First-principles data

r²SCAN+U predicts that Mn₈BiLa₃O₂₀ (Pm) has a net magnetic moment μ of 0.0 μB/atom.
r²SCAN+rVV10 predicts that Rb4Ce3BiS8 (R-3m) has a net magnetic moment μ of 0.1 μB/atom.